Calculated properties

At the HSE06//r²SCAN+rVV10 level, the reaction OH(surface) + HBr(g) → Br(surface) + H2O(g) on hydroxylated monoclinic HfO₂ (001) slab, 7.6 bridging OH per nm², 0.9 OH per nm² replaced by Br (cell area 1.05 nm²) (remark: not checked against measurements) shows an average reaction energy from zero to this coverage of -0.07 eV.
According to DFT-PBEsol, the band of the C-H stretch of CH2 bonded to C and N (the lower in wavenumber of 2 such; 3 modes per cell) at the reacting site after the step Si-H* + Hf(NEtMe)4 → Si-Hf(NEtMe)3* + HNEtMe on fully H-covered Si(111) surface (one terminal H per first-layer Si) (simulation cell of 1.2 nm²) (remark: the product may have lower forms) has an intensity-weighted mean harmonic frequency of 2873 cm⁻¹.
According to TASK on r²SCAN geometries, O-site-doped ZnO (P63mc, [S]/([S]+[O]) = 6.25%, N_S = 2.6×10²¹ cm⁻³) (regularly spaced neutral dopants, constrained to the pristine r2SCAN cell, no SO coupling) (remark: not checked against measurements) has a relative conduction band velocity at E_F assuming one electron per dopant (doped over undoped, with the dopant-array band-folding correction) of 1.01, a spectral weight of the unfolded conduction band at the level corresponding to one electron per dopant of 92 %, a fraction of conduction-band weight on sulfur at the level one electron per dopant would fill to of 2.7 % and a replaced-atom character of the undoped conduction band at the energy corresponding to a filling of one electron per dopant of 3.6 %.
At the binary-encounter-Bethe (BEB) theory on Hartree-Fock orbitals with an ωB97M-V threshold level, gaseous OsBr3 (name: osmium tribromide) (remark: not checked against measurements; Hartree-Fock's electronic state may differ from DFT's) shows an electron-impact total ionization cross section (TICS) at 70 eV of 15.8 Å², an electron-impact total ionization cross section (TICS) at 100 eV of 15.1 Å², an electron-impact total ionization cross section (TICS) at 200 eV of 11.6 Å², an electron-impact total ionization cross section (TICS) at 500 eV of 6.66 Å² and an electron-impact total ionization cross section (TICS) at 1000 eV of 4.00 Å².
According to DFT-r2SCAN, a substitutional Er impurity at the Al site in wurtzite AlN has a d_NN(Er–N) at q = +1 of 2.12 Å and an off-center displacement of Er (charge state +1) of 0.16 Å.
At the PW6B95-D3(BJ)//ωB97X-D3(BJ) level, the reactant complex for gas-phase oxidative addition of HCl to PtCl₂(CO) to give PtHCl₃(CO) (calculated as a singlet) (remark: not checked against measurements) shows an enthalpy at 298 K with respect to the infinitely separated reactants of -80.6 kJ/mol.
According to r²SCAN-D4//ωB97X-D3(BJ), the gas-phase dissociative ionization e⁻ + Ge(O)Me2 → Ge(O)Me + CH3⁺ + 2 e⁻ (remark: not checked against measurements) has a thermodynamic threshold (T = 0 K) of 12.73 eV.
According to PBE0-D3(BJ)/SMD//B3LYP-D4, water-induced Ge–H bond rupture in Ge(SiH₃)₃–H, a cluster model for SiGe, in aqueous solution (model with 3 extra explicit waters, reacting directly in pure water without forming an adduct) (remark: this method missed its lab check) has a ΔG of the reactant complex vs. separated reactants (25 °C) of 19.0 kJ/mol, a relative Gibbs free energy of the TS for Ge–O formation, Ge–H cleavage and H transfer at 25 °C (separated reactants = 0) of 187.9 kJ/mol and a Gibbs free energy change from the separated reactants to the product complex at 25 °C of 37.8 kJ/mol.